DFT results

Crystal  Symmetry  System  Functional  Result  measured
HfPt₂Si₂  No. 139  -  DFT-r2SCAN  crystal density 13.05 g cm⁻³; ⟨dNN⟩ 2.471 Å; a-axis lattice constant 3.984 Å; c-axis length 10.02 Å; avg. NN distance at the Pt site (4 neighbors) 2.427 Å  -
CuLiP₆Si₄  No. 8  -  DFT-HSE06  ΔEf -0.31 eV atom⁻¹  -
GePbTe₄  No. 97  +1% biaxial strain in the (001) plane  DFT-HSE06  cell volume per atom 31.1 Å^3/atom  -
N₄RuW₃  No. 156  -  PET-OMat-S (machine-learned potential)  cell volume per atom 11.8 Å^3/atom  -
AsSI (arsenic sulfoiodide)  No. 156  -  HSE06+D3  calculated lowest direct band-gap energy E_dir 2.143 eV  -
I₂SSr₂  No. 164  -  rVV10  C13 13.38 GPa; C33 32.02 GPa; C44 8.36 GPa; isotropic Poisson ratio (VRH) 0.285  -
zincblende beryllium telluride  -  +1% uniaxial strain along [001], other dimensions held  DD-RSH-CAM  calculated band gap 2.87 eV  unstrained BeTe (zinc blende, F-43m): band gap = 2.8 eV (300 K, indirect, optical reflection)
chalcopyrite cadmium germanium arsenide  -  +3% uniaxial strain along [110], other dimensions held  DFT-HSE06  calculated band gap 0.30 eV  unstrained CdGeAs2 (I-42d): band gap = 0.52 eV (298 K)